Calculated properties

BeZn3Si4C4S4, sheet by DFT (PBE) (remark: doubtful: the cell and its end members may not have kept one structure) -> mixing enthalpy ΔH_mix with respect to BeSiCS and ZnSiCS in the same 2D structure -4.651 meV per atom